Computed values

Task: estimate the HSE06 hybrid DFT result for a regular Si-O bond near the interface of amorphous SiO2 on amorphous InGaZnO4 (model 2) (2.1 Å into the amorphous SiO2 from interface 1, total charge 0, reaction: Si-O + a free H atom → Si• + H-O) (remark: one path at one site in one model; an end point may not be fully relaxed; the path dips below its start; not checked against measurements).
Answer: energy of the initial state relative to the neutral site alone and a free H atom 0.13 eV